Simulation summary

Compound	Space group	Case	Method	Remark	Result
reaction Si(GeH3)3-H + F⁻ (Si-H cleavage, aqueous, SiGe cluster model)	-	3 extra explicit H2O, [etchant] = 1 M, associative pathway	LC-ωPBE-D3(BJ)/SMD//B3LYP-D4	this method missed its lab check	Gibbs energy barrier at 25 °C (largest rise from the reactants or any minimum reached first) 134.0 kJ/mol; log10 of the Eyring rate per bond in s⁻¹ (25 °C, 1 mol/L of etchant) -10.7
gas-phase reaction Mo(O)HCl2 → MoOCl + HCl	-	-	ωB97M-V//PBE0-D3(BJ)	not checked against measurements	reaction enthalpy at 298 K 240.0 kJ/mol; Gibbs energy of reaction at 298 K and 1 bar 197 kJ/mol; Gibbs energy of reaction at 500 K and 1 bar 167 kJ/mol; Gibbs energy of reaction at 700 K and 1 bar 138 kJ/mol
reaction Cd(OH)2(g) + e⁻ → Cd(OH)⁻(g) + OH(g)	-	-	ωB97M-V//ωB97X-D3(BJ)	not checked against measurements	thermochemical threshold energy at 0 K 1.79 eV
bare Ru(0001) vs. a-HfO2 (6.7 OH/nm²)	-	initial uptake of tetrakis(dimethylamido)hafnium after the inhibitor butylphosphonic acid (100 Pa; a full layer wherever it stays), at 10 Pa precursor	transition-state theory on r2SCAN+rVV10 (no better than guessing on published processes)	this method missed its lab check on sticking probabilities; first steps on ideal surfaces, not a film's selectivity; one patch of a glass that a learned potential made; this approach missed its lab check on selectivity; uptake on HfO2 is rough; uptake on Ru(0001) may be too low	log10 of the uptake rate on Ru(0001) over that on HfO2 (150 °C) -60.6; log10 of the uptake rate on Ru(0001) over that on HfO2 (250 °C) -48.8
O-adsorbed W(110) (θ = 4.7 O/nm², initially adsorbate-free surface)	-	removal of one surface atom as WO2(g), lateral cell area of 0.85 nm²	r2SCAN+rVV10	not checked against measurements; an upper bound	removal energy (at the easiest site found, with any ligands taken from the surface) 10.75 eV
bare AlN(10-10)	-	Cl atom (bonded to Al of the surface) of reacted MoO2Cl2 (split into ClMoO2 (on Al and N) and Cl (on Al)), coverage 1.08 per nm²	r2SCAN on r2SCAN+rVV10 geometries	other products may be lower	Bader charge of Cl (ground state) -0.82 e; Bader charge of Cl (with the core hole, counting its charge) 0.00 e; adsorbate's gain of Bader electrons with the core hole (which overstates the charge transfer) 0.16
SiC (silicon carbide)	P63mc	Si vacancy at the Si core of the Frank partial of vacancy type, 4H polytype, b = 1/4[0001], ξ along ⟨11-20⟩, faulted (0001) plane, lowest-energy core among those searched, 12.3 Å line length per defect	HSE06 on r2SCAN geometries	the same calculation in r2SCAN missed its lab check in Si; a neighbour fills the vacancy at the core or in the bulk	binding energy to the dislocation (positive if they attract, Fermi level 0.59 eV above the valence band) 3.38 eV; binding energy to the dislocation (positive if they attract, Fermi level 2.27 eV above the valence band) 3.87 eV
hydroxylated monoclinic ZrO2(-111) surface (4.5 bridging OH/nm²)	-	C atom (bonded to O and Mo; one of 6 alike) of intact adsorbed Mo(CO)6, surface coverage 0.75 nm⁻²	HSE06 ΔSCF on r2SCAN+rVV10 geometries	its lab check passed, but had no case like this; less sure, as electrons probably drifted into a level that the hole pulls down	core-level C 1s binding energy (from the vacuum level of the adsorbate-free surface, calibrated to one measured line) 293.21 eV